pristine Cu(111), reaction [C4H4N]* + Hf(NMe2)4 → NMe2* + [C4H4N]Hf(NMe2)3* (Hf(NMe2)4 = tetrakis(dimethylamido)hafnium) at a full inhibitor layer of pyrrole (bound by pyrrole → C4H4N* + ½ H2; 4.0 per nm²), less one molecule per cell,, 1.48 nm² cell, gas at 10 Pa; transition-state theory on r²SCAN+rVV10 (remark: not checked against measurements; with estimated vibrations); log10 of the prefactor of the reaction from the adsorbed state in s⁻¹ (250 °C): 13.1; log10 of the rate constant of the reaction from the adsorbed state in s⁻¹ (250 °C): 8.8
pristine TiN(100), reaction [C5H4N]* + MoCl5 → Cl* + [C5H4N]MoCl4* at a full inhibitor layer of pyridine (bound by pyridine → C5H4N* + ½ H2; 4.5 per nm²), 1.78 nm² cell, gas at 10 Pa; transition-state theory on r²SCAN+rVV10 (remark: not checked against measurements; a structure isn't fully relaxed; each molecule is taken to wait as the bound ion; from a constrained structure, not a true saddle; its electronic state is in doubt; the adsorbed precursor is ionized, so this holds only at about one per cell; with estimated vibrations); log10 of the prefactor of the reaction from the adsorbed state in s⁻¹ (400 °C): 11.3; log10 of the rate constant of the reaction from the adsorbed state in s⁻¹ (400 °C): -16.4
pristine Ru(0001), reaction Ru(tmm)(CO)3 → C7H5O3Ru* + H* (by C-H scission; Ru(tmm)(CO)3 = tricarbonyl(trimethylenemethane)ruthenium) at a full inhibitor layer of hexanethiol (bound by HexSH → C6H13S* + ½ H2; 5.7 per nm²), 1.57 nm² cell, gas at 10 Pa; transition-state theory on r²SCAN+rVV10 (remark: not checked against measurements; from a constrained structure, not a true saddle; the inhibitors move aside, over an unknown barrier; with estimated vibrations); log10 of the prefactor of the reaction from the adsorbed state in s⁻¹ (250 °C): 12.5; log10 of the rate constant of the reaction from the adsorbed state in s⁻¹ (250 °C): -21.7
a-HfO2 slab with 6.7 surface OH per nm², reaction PH2(tBu) → PH(tBu)* + H* (PH2(tBu) = (tert-butyl)phosphine), 1.19 nm² cell, gas at 10 Pa; transition-state theory on r²SCAN+rVV10 (remark: this method missed its lab check on sticking probabilities; from a constrained structure, not a true saddle; one patch of a glass that a learned potential made; with estimated vibrations); log10 of the prefactor of the reaction from the adsorbed state in s⁻¹ (250 °C): 12.2; log10 of the rate constant of the reaction from the adsorbed state in s⁻¹ (250 °C): -5.8
pristine Mo(110), reaction EtSH → SEt* + H* (by S-H scission; EtSH = ethanethiol), 1.12 nm² cell, gas at 10 Pa; transition-state theory on r²SCAN+rVV10 (remark: this method missed its lab check on sticking probabilities; with estimated vibrations); log10 of the prefactor of the reaction from the adsorbed state in s⁻¹ (250 °C): 13.3; log10 of the rate constant of the reaction from the adsorbed state in s⁻¹ (250 °C): 11.7
methylated amorphous SiO2 (a model of SiOCH), with 2.8 Si-CH3 and 1.4 OH per nm², carrying the product of O-H* + MoO2Br2 → O-MoO2Br* + HBr, reaction MoO2Br* + H2 → MoHOBr(OH)*, 1.45 nm² cell, gas at 10 Pa; transition-state theory on r²SCAN+rVV10 (remark: not checked against measurements; one patch of a glass that a learned potential made; the slab may have a lower form; with estimated vibrations); log10 of the prefactor of the reaction from the adsorbed state in s⁻¹ (250 °C): 9.8; log10 of the rate constant of the reaction from the adsorbed state in s⁻¹ (250 °C): -5.0
pristine W(110), reaction HfI4 → HfI3* + I* at a full inhibitor layer of butanal (bound by butanal → C4H7O* + ½ H2; 4.0 per nm²), 1.48 nm² cell, gas at 10 Pa; transition-state theory on r²SCAN+rVV10 (remark: not checked against measurements; from a constrained structure, not a true saddle; the inhibitors move aside, over an unknown barrier; with estimated vibrations); log10 of the prefactor of the reaction from the adsorbed state in s⁻¹ (250 °C): 12.1; log10 of the rate constant of the reaction from the adsorbed state in s⁻¹ (250 °C): -3.4
native cobalt oxide, modelled as wurtzite CoO(0001) with 5.7 bridging OH/nm², reaction MoCl5 → MoCl4* + Cl* at a full inhibitor layer of butanethiol (bound by BuSH + OH* → C4H9S* + H2O; 5.7 per nm²), 1.40 nm² cell, gas at 10 Pa; transition-state theory on r²SCAN+rVV10 (remark: not checked against measurements; a higher saddle may lie on the way; a surface atom is drawn up, over an unknown barrier; from a constrained structure, not a true saddle; its electronic state is in doubt; the top may be a constrained point on the way into the layer; with estimated vibrations); log10 of the prefactor of the reaction from the adsorbed state in s⁻¹ (400 °C): 12.7; log10 of the rate constant of the reaction from the adsorbed state in s⁻¹ (400 °C): -3.1
a-Al2O3 slab with 7.2 surface OH per nm², reaction O-[C4H12NSi]* + MoOCl4 → O-MoCl4(O[C4H12NSi])* at a full inhibitor layer of bis(dimethylamino)dimethylsilane (bound by SiMe2(NMe2)2 + H* → SiC4H12N* + C2H7N; 1.8 per nm²), 1.11 nm² cell, gas at 10 Pa; transition-state theory on r²SCAN+rVV10 (remark: not checked against measurements; from a constrained structure, not a true saddle; one patch of a glass that a learned potential made; the slab has a lower form; with estimated vibrations); log10 of the prefactor of the reaction from the adsorbed state in s⁻¹ (400 °C): 12.3; log10 of the rate constant of the reaction from the adsorbed state in s⁻¹ (400 °C): 1.3
amorphous Si3N4 with 4.3 NH2 and 4.3 NH per nm², reaction [C5H7O2]* + MoCp2H2 → H* + [C5H7O2]MoH(C5H5)2 (MoCp2H2 = bis(cyclopentadienyl)dihydridomolybdenum) at a full inhibitor layer of acetylacetone (enol) (bound by Hacac + NH2* → C5H7O2* + NH3; 3.4 per nm²), less one molecule per cell,, 1.16 nm² cell, gas at 10 Pa; transition-state theory on r²SCAN+rVV10 (remark: not checked against measurements; a higher saddle may lie on the way; a spectator ligand has slipped on or left its metal; an unconfirmed saddle; its edge-sharing tetrahedra may be unusually reactive; one patch of a glass that a learned potential made; the slab has a lower form; with estimated vibrations); log10 of the prefactor of the reaction from the adsorbed state in s⁻¹ (250 °C): 11.5; log10 of the rate constant of the reaction from the adsorbed state in s⁻¹ (250 °C): -32.8